Computed values

| Crystal | Case | Theory | d(C–C) in the adsorbate [Å] | Al-H bond length of the adsorbed species [Å] |
|---|---|---|---|---|
| AlH(Me-amd) adsorbed on Al/Cu-terminated θ-CuAl2(101) | Me-amd: N,N'-dimethylacetamidinate | rev-vdW-DF2 | 1.49 | 1.59 |